tetragonal TaPd<sub>2</sub> [I4/mmm]
functional: HSEsol
theoretical band gap: 0.00 eV